Simulation summary

AgAsS₂ [Cmc2₁] by r2SCAN+rVV10 (remark: without LO-TO splitting) => maximum zone-center phonon frequency (no LO-TO splitting) 369 cm-1
intermetallic CaMgTl₂ [Fm3̄m] by DFT (r2SCAN) => volume per atom 26 Å³ per atom
intermetallic MgIn₃ [Pm3̄m] by DFT (r2SCAN) => volume per atom 24 Å³ per atom
potassium gold sulfide (KAu₃S₂) [P3̄m1] by hybrid DFT (HSE06) => calculated direct band gap 2.76 eV
η-Ti₃N₂ [R3̄m] by DFT (r2SCAN) => phonon-limited resistivity along the most conductive direction at 300 K 30.42 μΩ cm, ρ_max/ρ_min over crystal directions 1.69, Ziman resistivity ρe-ph at T = 77 K (r²SCAN) 2.53 μΩ cm, temperature coefficient of resistivity (TCR) due to electron-phonon scattering at 300 K, calculated with r2SCAN 0.46 % per K, Drude momentum relaxation time at T = 300 K calculated with r²SCAN 14.5 fs, r2SCAN plasma frequency 2.84 eV
ScCdAsSe [P3m1] by HSE06+D3 => calculated direct band gap 1.75 eV, crystallographic density Dx 5.57 g cm⁻³
TiPN₃ [C2/m], temperature: 300, grain: 20 by Boltzmann equation in PET-MAD, on a structure that the potential relaxed and DFT didn't => direction-averaged lattice thermal conductivity at 300 K from the phonon BTE with a machine-learning interatomic potential 20.64 W m⁻¹ K⁻¹, average lattice thermal conductivity without isotope scattering at 300 K from the Boltzmann transport equation with a machine-learned interatomic potential 20.78 W m⁻¹ K⁻¹, MLIP-BTE average phonon linewidth normalized by frequency at 300 K 1.6 %, ratio of coherences' conductivity κC to total lattice thermal conductivity at 300 K (Boltzmann equation, machine-learned force field) 2 %, fractional four-phonon scattering rate Γ4/Γ_tot of heat-carrying phonons at 300 K from the Boltzmann transport equation (BTE) using an ML interatomic potential 5 %, thermal-conductivity-weighted median phonon mean free path at 300 K from the BTE with a machine-learning interatomic potential 61.2 nm
intermetallic Ag₂In [Cmcm] by DFT (r2SCAN) => volume per atom 19 Å³ per atom